Simulation summary

r2SCAN+rVV10 run on bare Cu(111) surface, reaction Ru(tmm)(CO)3 → Ru(CO)3* + tmm* (Ru(tmm)(CO)3 = tricarbonyl(trimethylenemethane)ruthenium) at a full inhibitor layer of aniline (bound by aniline → C6H6N* + ½ H2; 5.4 per nm²), less one molecule per cell,, 1.48 nm² of surface per supercell finished: Bader charge of the reacting Cu atom at the transition state = 0.06 e, Bader charge of the reacting Ru atom at the transition state = 0.73 e